Calculated properties

| formula | symmetry | system | theory | remark | result |
|---|---|---|---|---|---|
| bare (110) face of molybdenum | - | reaction MoO2Cl2 → MoOCl2* + O* at a full inhibitor layer of butanoic acid (bound by nPrCOOH → C4H7O* + O* + ½ H2; 3.9 per nm²), 1.54 nm² surface unit cell, gas-phase pressure of 10 Pa | transition-state theory on r2SCAN+rVV10 | not checked against measurements; a lower path may exist; from a constrained structure, not a true saddle; the inhibitors move aside, over an unknown barrier; the rate leaves out the wait in a deeper state, so may be far too fast; the top may be a constrained point on the way into the layer; with estimated vibrations | Arrhenius activation energy of the reaction from the adsorbed state (400 °C) 1.15 eV; log10 of the prefactor of the reaction from the adsorbed state in s⁻¹ (400 °C) 13.9; log10 of the rate constant of the reaction from the adsorbed state in s⁻¹ (400 °C) 5.3; log10 of the reverse rate constant in s⁻¹ (400 °C) -3.8; log10 of the reaction probability per collision (400 °C) -3.1 |
| the reaction SiHOH* → OH* + SiH* on Mo/Si-terminated tetragonal MoSi2(110) | - | - | harmonic transition-state theory on optB88-vdW//rev-vdW-DF2 | the same calculation in rev-vdW-DF2 missed its lab check on barriers | log10 of the forward rate constant in s⁻¹ (200 °C) 3.1; log10 of the forward rate constant in s⁻¹ (300 °C) 4.8; log10 of the forward rate constant in s⁻¹ (400 °C) 5.9; log10 of the backward rate constant in s⁻¹ (300 °C, per site at unit coverages) 6.2 |
| a vacancy of As beside a vacancy of As in free-standing monolayer arsenene (buckled honeycomb) | - | - | r2SCAN+rVV10 | a lower state was found; such values missed their lab check | transition level above valence band (0/-1) 1.67 eV; transition level below conduction band (0/-1) 0.25 eV; transition level relative to the vacuum level (0/-1) -4.00 eV |
| Lu + Bi system (two neutral atoms in free space) | - | most stable electronic state found within the spin-unrestricted approach | scalar-relativistic ωB97M-V | unlike r2SCAN's | net number of unpaired spins (1.4 Å apart) 0.00 |
| cassiterite (SnO2) | - | In at the Sn position, 1E20 defects/cc, defect charge -1, free-carrier scattering off | PBEsol (partly with r2SCAN force constants) + T-matrix and Boltzmann transport | the same calculation in r2SCAN missed its lab check on dopants that give free carriers; the defect's scattering is probably a little low | mean phonon-defect scattering rate from the force-constant change alone (1.5 THz) 0.13 ns⁻¹; mean phonon-defect scattering rate from the force-constant change alone (2 THz) 0.63 ns⁻¹; mean phonon-defect scattering rate from the force-constant change alone (3 THz) 20 ns⁻¹; mean phonon-defect scattering rate from the force-constant change alone (4 THz) 12 ns⁻¹; mean phonon-defect scattering rate from the force-constant change alone (6 THz) 48 ns⁻¹; mean phonon-defect scattering rate from the force-constant change alone (8 THz) 25 ns⁻¹ |
| O vacancy (V_O) in an MIM stack of amorphous HfO2 with Pt(111) electrodes | - | amorphous HfO2 region, 7.5 Å away from the last atomic plane of the electrode at interface 1, bonded to 4×Hf, 9.9×10¹³ cm⁻² | HSE | one site in one model; the defect moves or rebonds away from this site; includes another atom's leaving its site; run without spin | charge state at the electrode's Fermi level 2 e; number of Bader electrons that the electrode gains from the defect 0.86; shortest distance across the vacancy, Hf-Hf 3.19 Å |
| amorphous Al2O3 film with Mo(110) top and bottom electrodes and 6.2 × 10¹⁴ cm⁻² of extra oxygen | - | O atom (bonded to 4 Al at 1.79 to 2.13 Å; 3.4 Å into the amorphous Al2O3 from the electrode's outer plane) in a stack | r2SCAN ΔSCF | atoms' shifts narrowly missed their lab check; one small model of the interface; the stack has a lower, rebuilt form; the oxide's binding energies are probably too high | core-level O 1s binding energy (from the Fermi level, calibrated to one measured line) 532.27 eV |
| tetragonal NbP | I4_1md | isolated [110] wire in vacuum, 1.25 nm in diameter,, Nb18P18 per period, 36 atoms in total | RPBE on rescaled r2SCAN geometries | partly reconstructed from the ideal cut; functionals differ widely on its moments; its moments gain little, and may vanish with more k-points | largest atomic magnetic moment 0.45 μB; lowest atomic magnetic moment (negative if opposed to the largest) -0.02 μB; net sum of the atomic magnetic moments (per 36-atom cell) 0.60 μB |
| cuprite (Cu2O) | - | pair made of a missing Cu atom and a missing Cu atom, ground-state configuration in each charge state | HSE | the supercell may bias an open shell's anisotropy; not checked against measurements | slope of the formation energy with tensile biaxial strain in the (001) plane (charge 0, minimum over orientations) 24 meV/%; slope of the formation energy with tensile biaxial strain in the (001) plane (charge 0, maximum over orientations) 39 meV/%; slope of the formation energy with tensile strain under uniaxial stress along [110] (charge 0, minimum over orientations) -1 meV/%; slope of the formation energy with tensile strain under uniaxial stress along [110] (charge 0, maximum over orientations) 28 meV/% |
| α-cristobalite SiO2(101) with 4.9 single silanols per nm² | - | Hf atom (in Cl3GaHHfO2; bonded to O and 3 Cl, and to O of the surface) of the adsorbed product of the step Ga-O-H* + HfCl4 → Ga-O-HfCl3* + HCl (earlier: GaMe3 binds at O-H and loses Me as CH4, then H2O replaces the grafted group's Me with OH, releasing CH4 (twice)), coverage 0.61 per nm² | HSE06 ΔSCF on r2SCAN+rVV10 geometries | its lab check passed, but had no case like this; its calibration, in a metal, may not carry over; the product may have lower forms; less sure for a transition metal in a compound | core-level Hf 4f7/2 binding energy (from the vacuum level of the adsorbate-free surface, calibrated to one measured line) 22.64 eV |
| a-InGaZnO (In:Ga:Zn = 2:2:1) | - | In atom (bonded to 5 O at 2.10 to 2.23 Å), quenched sample no. 5, free of defects | r²SCAN | such values missed their lab check, which had only other elements; a learned potential made the glass; the sign means little, as η is near 1 | quadrupole coupling C_Q of ¹¹⁵In -189 MHz; field-gradient asymmetry η 0.91 |
| bare CoSi2(111), ending in a Si-Co-Si trilayer | - | surface Si atom (bonded to H, 3 Co and 3 Si; level with the adsorbate-free surface's top heavy atom) beside reacted AlHMe2 (split into CH3Al (on Co and Si), H (on Co and Si) and CH3 (on Si)), coverage 0.91 per nm² | r2SCAN+rVV10 | other products may be lower | bond length Si-H 1.69 Å; shortest bond length Si-Co 2.23 Å; longest bond length Si-Co 2.30 Å; shortest bond length Si-Si 2.58 Å; longest bond length Si-Si 2.59 Å |
| adsorbate-free Ir (111) facet | - | Si atom (in H3NSi3; bonded to H and N, and to 2 Ir of the surface; one of 2 alike) of reacted trisilylamine (split into H3NSi3 (on Ir) and 6 × H (on Ir)), adsorbed at a surface density of 0.98 × 10¹⁴ per cm² | RPBE ΔSCF on r2SCAN+rVV10 geometries | its lab check passed, but had no case like this; other products may be lower | core-level Si 2p3/2 binding energy (from the Fermi level, calibrated to one measured line) 100.20 eV |
| hydrogenated amorphous silicon carbonitride (SiCN:H) with 39% H (modelled as Si36N22C28H54) | - | reaction Si-N + NH3 → Si-NH2 + H-N of one molecule with one Si-N bond, at one 1.77 Å bond picked for a low transition state, with the attacked Si bonded to 3 N and 1 C, and the leaving N to 3 Si at angles of 118° and 122° to the bond | r2SCAN+rVV10 | not checked against measurements; the glass is a bond-switching model | energy of the molecule beside the bond before it reacts (relative to the free gas and the empty glass) -0.39 eV |
| tetragonal (P42/nmc) phase of Hf0.5Zr0.5O2 doped with Y on 6.25% of cation sites, with 1.56% of the O sites vacant for charge compensation | - | polar-phase (111) in-plane lattice, ε∥ = +2%, this phase in its lowest-energy epitaxial orientation, single quasirandom Hf15Zr15Y2O63 supercell | HSE06 on r2SCAN+rVV10 geometries | not checked against measurements; the tetragonal cell is distorted, and is tetragonal only on average | highest filled level relative to the polar Pca21 film's (aligned at the anions) 0.00 eV; lowest empty level relative to the polar Pca21 film's (aligned at the anions) 0.53 eV |
| cubic BN | - | Cr at the B position, defect charge +1, spin moment 2 μB, phonon-electron scattering not included | r2SCAN + T-matrix and Boltzmann transport | this method missed its lab check on dopants that give free carriers; the defect's scattering is probably a little low; leaves out scattering by the defect's spin or reorientation | lattice thermal conductivity at 300 K (1e17 defects/cm³) 811 W/(m K); lattice thermal conductivity at 300 K (1e18 defects/cm³) 784 W/(m K); lattice thermal conductivity at 300 K (1e19 defects/cm³) 657 W/(m K); lattice thermal conductivity at 300 K (1e20 defects/cm³) 358 W/(m K); lattice thermal conductivity at 300 K (1e21 defects/cm³) 117 W/(m K) |
| diamond cubic Si | - | pair made of interstitial O and interstitial N, charge -1, Cs symmetry, local vibrational mode: the highest of 5, an asymmetric Si-O-Si stretch | RPBE at r2SCAN's lattice | - | harmonic wavenumber (64-site cell, one k-point) 972 cm-1 |
| substitutional hydrogen on an oxygen site, H_O, in amorphous indium gallium zinc oxide (In:Ga:Zn = 1:3:6) | - | Ga–H–Zn bridge in charge state +1, Ga–H 1.66 Å, H–Zn 1.82 Å, min. H···O separation 2.69 Å | r²SCAN | a learned potential made the glass; this method's wavenumbers just missed their lab check | highest harmonic wavenumber of H 1514 cm-1; Bader charge of H -0.46 e |
| HfCl4 on the 2×1 Ge(100) surface, each dimer half OH- and half H-terminated, with the OH ends all on one side of the row | - | coverage 0.78 per nm², reacted: split into HfOHCl3 (with OH from the surface, on O) and Cl (on Ge), 1 Hf-Cl bond opened | ωB97M-V//r2SCAN+rVV10 | not checked against measurements; other products may be lower | reactive adsorption energy from the gas (negative if exothermic) -1.90 eV |
| CH4 adsorbed on the (10-12) facet of NbSi2 with Si as the terminating layer | - | - | rev-vdW-DF2 | this method missed its lab check | adsorption energy (negative if bound) -0.14 eV |
| orthorhombic TiSi | Pnma | isolated [001] wire in vacuum, 0.48 nm in diameter,, Ti3Si3 per period, 6 atoms in total | r²SCAN | - | share of the bulk's bonds lost in the ideal cut (bonds of up to 3.08 Å) 50 %; share of undercoordinated atoms in the ideal cut 100 % |
| V_O in a-In-Ga-Zn-O (In:Ga:Zn = 2:3:1) | - | 174-atom model no. 8, EF = E_CBM, chemical potential from ½O2 | HSE | a learned potential made the glass; not checked against measurements; corrected for the glass's own relaxation | formation energy at the most stable site (charge +2) 2.19 eV |
| initially bare NiAl(110), after adsorbing 8.7 Cl per nm² | - | removal of one surface atom as NiCl2(g), 0.92 nm² cell | RPBE//r2SCAN+rVV10 | not checked against measurements; an upper bound | removal energy (at the easiest site found, with any ligands taken from the surface) 2.67 eV |
| polar orthorhombic (Pca21) Hf0.5Zr0.5O2 with Eu on 6.25% of the cation sites and compensating vacancies on 1.56% of the O sites | - | fully relaxed (zero stress), one Hf15Zr15Eu2O63 SQS realization, single ferroelectric domain, Voigt axes 1 ∥ long lattice vector and 3 ∥ P counted from fluorite | HSE | not checked against measurements | piezoelectric constant d33 -1.7 pm/V; piezoelectric constant d31 -3.6 pm/V; piezoelectric constant d32 -2.2 pm/V; piezoelectric constant d15 -4.0 pm/V; piezoelectric constant d24 6.4 pm/V; piezoelectric constant d33,f of a clamped film (along c) -3.40 pm/V |
| Sc-doped wurtzite GaN with Sc on 8.33% of cation sites | - | (0001) film, in-plane biaxial strain -3%, a single quasi-random Ga44Sc4N48 configuration | r2SCAN+rVV10 | the same calculation in HSE06 missed its lab check | calculated band gap (counting any defect levels) 2.64 eV |
| polar orthorhombic (space group No. 29) Hf0.5Zr0.5O2 co-substituted with La (6.25% of cation sites) and Ti (3.12% of cation sites) plus compensating O-site vacancies (1.56% of O sites) | - | relaxed lattice parameters and positions (zero stress), one Zr15Hf14La2TiO63 SQS, no configurational averaging | HSE06 on r2SCAN+rVV10 geometries | not checked against measurements | calculated band gap (counting any defect levels) 4.66 eV |
| amorphous In-Ga-Zn oxide (In:Ga:Zn = 1:1:4) | - | In atom (neighbours O at 2.01, 2.09, 2.17, 2.20 and 2.22 Å; nearest metal Zn at 2.67 Å; 4.36 Å from the defect) at an O vacancy (charge +1; the missing O was bonded to 1 Ga and 3 Zn; nearest metals Ga at 1.7 Å, Zn at 1.7 Å, Zn at 2.2 Å, Zn at 2.6 Å and Zn at 2.9 Å) | r²SCAN | a learned potential made the glass; this form is never the stable one in HSE06 | net s spin on the atom (in its PAW sphere) 0.001 electrons; net p spin on the atom (in its PAW sphere) 0.000 electrons; net d spin on the atom (in its PAW sphere) 0.000 electrons |
| bare (111) face of copper | - | reaction Hf(NEtMe)4 → Hf(NEtMe)3* + NEtMe* (Hf(NEtMe)4 = tetrakis(ethylmethylamido)hafnium) at a full inhibitor layer of acetylacetone (enol) (bound by Hacac → C5H7O2* + ½ H2; 2.7 per nm²), less one molecule per cell,, 1.48 nm² periodic slab model | r2SCAN+rVV10 | not checked against measurements; an unconfirmed saddle; the inhibitors move aside, over an unknown barrier | transition-state energy (relative to the separated reactants) 0.03 eV; activation barrier (from the adsorbed state) 1.20 eV; shift of the transition-state energy by the inhibitor (inhibited less uninhibited surface, each at its best site) 1.55 eV |
| reaction Rh(CH2CHCH2)(CO)2* + H* → Rh(CO)2* + CH3CHCH2* on the Rh(111) surface | - | - | r2SCAN+rVV10//rev-vdW-DF2 | this method puts whole depositions too far uphill; the slab's lower magnetic state isn't used | reaction energy (each species adsorbed separately) 0.16 eV |
| regular silicon-silicon bond near the interface of SiO2 on Si(001) | - | 0.2 Å into the amorphous SiO2 from interface 2, total charge 0, reaction: Si-Si + H2 → Si-H + H-Si | HISS | one path at one site in one model; not checked against measurements | energy of the initial state relative to the neutral site alone and H2 in the gas 0.36 eV; energy of the final state relative to the neutral site alone and H2 in the gas 0.65 eV |
| CH3CHC adsorbate on (021)-oriented C49 TiSi2 terminated by its Si plane (lattice constants a < c < b) | - | - | optB88-vdW//rev-vdW-DF2 | the same calculation in rev-vdW-DF2 missed its lab check | formation energy (against CH4(g) and H2(g)) 2.62 eV |
| cubic GaAs | F-43m | P_Ga at the As core of the 90° Shockley partial dislocation, Burgers vector 1/6⟨112⟩, line along ⟨110⟩, glide plane (111), core structure: glide set, with the double-period reconstruction, one defect per 16.0 Å of line | r²SCAN | not checked against measurements | transition level above the bulk valence band (+2/+1, in the bulk) 0.45 eV; transition level above the bulk valence band (+1/0, in the bulk) 0.73 eV |